MnSi2 (I4/mmm), (001) surface, 3.7 Å film by DFT-PBEsol -> net magnetic moment 0.98 μB/atom
Ga₄CaO₇ (C2/c, monoclinic), Ta_Ca defect, 1 out of 4 by DFT-r2SCAN (remark: doubtful: the moment doesn't fit the electron count, so bands are partly filled on this k-mesh) -> computed widest gap near the Fermi level 3.070 eV, computed gap between filled and empty levels 0.000 eV
Cu₂RuY₈, slab cut parallel to the (110) plane, thickness t ≈ 10 Å (ordered-cell indices), La substitution at the outermost Y sites by DFT-PBEsol -> density of states within about 0.2 eV of the Fermi level 1.147 states/eV per atom, spin polarisation near the Fermi level -0.70 %, largest spin moment on one atom 0.017 μB
MnMoNbTa (F4̄3m, cubic) by DFT-r2SCAN -> computed band gap 0.00 eV